r²SCAN+rVV10 predicts that trigonal WTeSe in P-3m1 (T/K = 600) has a median heat-carrier MFP of 57 nm, a median vg (heat carriers) of 2.2 km/s and a median heat-carrier lifetime of 23 ps.

DFT-r2SCAN predicts that BaGe(AsO4)2 in C2/m (at 300 K) has a median heat-carrier MFP of 5.1 nm, a median vg (heat carriers) of 2.6 km/s and a median heat-carrier lifetime of 2.5 ps.

r²SCAN+U predicts that rhombohedral Ba4NdMn3O12 in R-3m (T/K = 300) has a median heat-carrier MFP of 1.8 nm, a median vg (heat carriers) of 1.9 km/s and a median heat-carrier lifetime of 1.2 ps.

DFT-r2SCAN predicts that CdBeSe2 in I-42d (at 300 K) has a median heat-carrier MFP of 160 nm, a median vg (heat carriers) of 2.2 km/s and a median heat-carrier lifetime of 72 ps.

r²SCAN+rVV10 gives orthorhombic Ba2ZnAs2 in Cmc21 (T/K = 300) a median heat-carrier MFP of 16 nm, a median vg (heat carriers) of 1.5 km/s and a median heat-carrier lifetime of 10 ps.

DFT-r2SCAN gives orthorhombic AgMnSnS4 in Imma (T/K = 600) a median heat-carrier MFP of 19 nm, a median vg (heat carriers) of 2.1 km/s and a median heat-carrier lifetime of 7.2 ps.

DFT-r2SCAN predicts that YAlTiO5 in Pbam (at 300 K) has a median heat-carrier MFP of 40 nm, a median vg (heat carriers) of 4.1 km/s and a median heat-carrier lifetime of 8.4 ps.

DFT-r2SCAN gives orthorhombic LiB6C in Amm2 (T/K = 300) a median heat-carrier MFP of 310 nm, a median vg (heat carriers) of 9.2 km/s and a median heat-carrier lifetime of 26 ps.

DFT-r2SCAN predicts that monoclinic sodium aluminum molybdate in C2/c (T/K = 300) has a median heat-carrier MFP of 3.3 nm, a median vg (heat carriers) of 2.2 km/s and a median heat-carrier lifetime of 1.6 ps.

r²SCAN+rVV10 gives tetragonal ZnGaAlTe4 in I-4 (T/K = 600) a median heat-carrier MFP of 46 nm, a median vg (heat carriers) of 1.8 km/s and a median heat-carrier lifetime of 22 ps.

r²SCAN+rVV10 predicts that rhombohedral hafnium disulphide in R-3m (T/K = 300) has a median heat-carrier MFP of 79 nm, a median vg (heat carriers) of 3.1 km/s and a median heat-carrier lifetime of 25 ps.

r²SCAN+U gives triclinic Ba2Co(AsO4)2 in P-1 (T/K = 300) a median heat-carrier MFP of 19 nm, a median vg (heat carriers) of 2.2 km/s and a median heat-carrier lifetime of 7.3 ps.